* Na2LiAg3C6 (R32): DD-RSH-CAM calculated lowest direct band-gap energy E_dir 4.818 eV
* Rb2NaLi3H6 (C2): r²SCAN mean atomic volume 14 Å^3/atom
* Ba3AlO4F (I4/mcm): SevenNet-0+D3(BJ) (machine-learned potential) lowest ω_opt(Γ) (< 0 if imaginary) 16.40 cm-1
* ordered BeS0.5Se0.5 (P-4m2), +0.8% uniaxial deformation along [110]: HSE calculated Eg 3.4 eV
* AlB4N5 (Imm2), +2% equibiaxial strain in (001), other strain components zero: GFN1-xTB (tight binding) total energy per atom referenced to zero strain 11.66 meV/atom, mean in-plane normal stress in the tension-positive convention 13.02 GPa
* Cs3Ag2Br (P4/mmm): HSE formation energy per atom -0.6 eV/atom
* Na2HOCl (P21/m): PBEsol+D3 mean atomic volume 15 Å^3/atom
* Ba2BiSbO6 (R-3), biaxial ε∥ = +1%, (0001) plane: PBEsol+D3(BJ) total energy per atom referenced to zero strain 2.303 meV/atom, mean in-plane normal stress in the tension-positive convention 2.329 GPa